Computed values

DFT-r2SCAN gives Nb<sub>3</sub>Ag<sub>2</sub> [I4/mmm] a mean Bader charge (Nb) of 0.35 e and a mean Bader charge (Ag) of -0.52 e.
DFT-r2SCAN gives ordered V<sub>2</sub>In<sub>0.5</sub>Ga<sub>0.5</sub>N [P-6m2] a mean Bader charge (V) of 1.21 e, a mean Bader charge (In) of -0.56 e, a mean Bader charge (Ga) of -0.72 e and a mean Bader charge (N) of -1.77 e.
r2SCAN+rVV10 gives C<sub>14</sub>H<sub>11</sub>N<sub>3</sub>S<sub>2</sub> [P-1] a mean Bader charge (C) of 0.19 e, a mean Bader charge (H) of 0.08 e, a mean Bader charge (N) of -1.29 e and a mean Bader charge (S) of 0.12 e.
DFT-r2SCAN predicts that AgInTiS<sub>3</sub> [Cmcm] has a mean Bader charge (Ag) of 0.22 e, a mean Bader charge (In) of 0.90 e, a mean Bader charge (Ti) of 1.87 e and a mean Bader charge (S) of -1.00 e.
DFT-r2SCAN gives Ba<sub>2</sub>Zn<sub>3</sub> [Immm] a mean Bader charge (Ba) of 1.05 e and a mean Bader charge (Zn) of -0.70 e.
DFT-r2SCAN gives LaAg2In3 [Immm] a mean Bader charge (La) of 1.42 e, a mean Bader charge (Ag) of -0.65 e and a mean Bader charge (In) of -0.04 e.
DFT-r2SCAN gives ScWSi [Pnma] a mean Bader charge (Sc) of 1.51 e, a mean Bader charge (W) of -0.28 e and a mean Bader charge (Si) of -1.23 e.
DFT-r2SCAN predicts that CaAu4Al8Si [I4/mmm] has a mean Bader charge (Ca) of 1.43 e, a mean Bader charge (Au) of -3.51 e, a mean Bader charge (Al) of 1.82 e and a mean Bader charge (Si) of -1.97 e.
DFT-r2SCAN predicts that Sr<sub>4</sub>Cu<sub>2</sub>Zn<sub>3</sub> [C2/m] has a mean Bader charge (Sr) of 1.05 e, a mean Bader charge (Cu) of -0.85 e and a mean Bader charge (Zn) of -0.83 e.
r2SCAN+U predicts that Ti<sub>5</sub>Nb<sub>2</sub>O<sub>14</sub> [Cmmm] has a mean Bader charge (Ti) of 2.32 e, a mean Bader charge (Nb) of 2.86 e and a mean Bader charge (O) of -1.24 e.
DFT-r2SCAN predicts that Ti<sub>3</sub>WC<sub>4</sub> [I4/mmm] has a mean Bader charge (Ti) of 1.78 e, a mean Bader charge (W) of 1.80 e and a mean Bader charge (C) of -1.78 e.
DFT-r2SCAN predicts that La<sub>4</sub>RhIn<sub>12</sub> [Im-3m] has a mean Bader charge (La) of 1.28 e, a mean Bader charge (Rh) of -0.91 e and a mean Bader charge (In) of -0.35 e.
DFT-r2SCAN gives Sc<sub>4</sub>Co<sub>3</sub>Al<sub>16</sub> [P4/mmm] a mean Bader charge (Sc) of 1.36 e, a mean Bader charge (Co) of -3.99 e and a mean Bader charge (Al) of 0.41 e.
r2SCAN+rVV10 gives C<sub>11</sub>H<sub>10</sub>O<sub>2</sub> [P-1] a mean Bader charge (C) of 0.17 e, a mean Bader charge (H) of 0.06 e and a mean Bader charge (O) of -1.21 e.
DFT-r2SCAN predicts that PdPt5B3 [C2/m] has a mean Bader charge (Pd) of 0.07 e, a mean Bader charge (Pt) of -0.25 e and a mean Bader charge (B) of 0.39 e.
DFT-r2SCAN gives Pb<sub>4</sub>Y<sub>3</sub>BiO<sub>14</sub> [R-3m] a mean Bader charge (Pb) of 2.14 e, a mean Bader charge (Y) of 2.30 e, a mean Bader charge (Bi) of 2.00 e and a mean Bader charge (O) of -1.25 e.
DFT-r2SCAN predicts that Y<sub>4</sub>Mn<sub>7</sub>Ge<sub>6</sub> [Im-3m] has a mean Bader charge (Y) of 1.57 e, a mean Bader charge (Mn) of 0.15 e and a mean Bader charge (Ge) of -1.22 e.
r2SCAN+U gives YUSi<sub>2</sub>O<sub>8</sub> [I-4m2] a mean Bader charge (Y) of 2.32 e, a mean Bader charge (U) of 3.03 e, a mean Bader charge (Si) of 3.31 e and a mean Bader charge (O) of -1.50 e.
DFT-r2SCAN gives CeIrIn<sub>2</sub> [Cmcm] a mean Bader charge (Ce) of 1.42 e, a mean Bader charge (Ir) of -1.57 e and a mean Bader charge (In) of 0.08 e.
DFT-r2SCAN predicts that NbMnIrGa [F-43m] has a mean Bader charge (Nb) of 1.10 e, a mean Bader charge (Mn) of 0.35 e, a mean Bader charge (Ir) of -1.61 e and a mean Bader charge (Ga) of 0.15 e.
r2SCAN+U+rVV10 gives Cu<sub>2</sub>CdTe<sub>3</sub>O<sub>8</sub>Cl<sub>2</sub> [P2/c] a mean Bader charge (Cu) of 1.25 e, a mean Bader charge (Cd) of 1.34 e, a mean Bader charge (Te) of 2.37 e, a mean Bader charge (Cl) of -0.67 e and a mean Bader charge (O) of -1.20 e.
DFT-r2SCAN gives Fe2Co8Rh [C2/m] a mean Bader charge (Fe) of 0.22 e, a mean Bader charge (Co) of 0.00 e and a mean Bader charge (Rh) of -0.46 e.
r2SCAN+U+rVV10 predicts that CsZnTiCl<sub>6</sub> [C2] has a mean Bader charge (Cs) of 0.90 e, a mean Bader charge (Zn) of 1.24 e, a mean Bader charge (Ti) of 1.94 e and a mean Bader charge (Cl) of -0.68 e.
r2SCAN+U predicts that AgPuO4 [C2/m] has a mean Bader charge (Ag) of 1.02 e, a mean Bader charge (Pu) of 2.71 e and a mean Bader charge (O) of -0.93 e.